r2SCAN+rVV10 gives an unsupported 6-cation-layer slab model of the rutile (P42/mnm) TiO$_2$ (110) surface (2×1 cell, bare, 2 La on Ti sites and 1 O vacancy per 38 Å² cell, dopants in the outermost cation layer) (remark: not checked against measurements) a solution energy (taking up hexagonal La2O3 and giving off rutile TiO2) of 0.245 eV per La and a vacuum-level offset of the doped film minus that of the undoped film (dopant-side face relative to the opposite face) of -0.23 eV.

r2SCAN+rVV10 gives an isolated slab with 6 metal-atom layers built from bulk ferroelectric Pca21 Hf$_{0.5}$Zr$_{0.5}$O$_2$ in the (001) orientation (polar axis c, Hf and Zr in alternating planes, 1×2 cell, with 2 OH⁻ on the positive face and 2 H⁺ on the negative face, doped with 2 La for Hf and 1 O vacancy per 53 Å² cell, dopants in the middle layers) (remark: not checked against measurements; includes a rearrangement of a face) an E$_{sol}$ (from h-La$_2$O$_3$, releasing m-HfO$_2$) of 0.177 eV per La.

PBEsol on r2SCAN+rVV10 geometries gives a freestanding (101)-oriented tetragonal ZrO$_2$ (P42/nmc) thin film with a thickness of 6 cation layers (indexed on a 3.6 × 3.6 × 5.2 Å cell, bare, doped with 1 La for Zr and 1 F for O per 45 Å² cell, dopants in the middle layers) (remark: not checked against measurements) an E$_{sol}$, La from hexagonal La$_2$O$_3$ and HF, monoclinic ZrO$_2$ and H$_2$O given off of -0.710 eV per La and an absolute change on doping in the vacuum-level difference between the two faces of 0.20 eV.

r2SCAN+rVV10 gives a free-standing (-111) film of 6 cation layers cut from monoclinic (P21/c) HfO2 (with 2 H2O taken up on each face, doped with 2 La for Hf and 1 O vacancy per 44 Å² cell, dopants in the second cation layer) (remark: not checked against measurements) an E$_{sol}$ (from h-La$_2$O$_3$, releasing m-HfO$_2$) of 0.919 eV per La.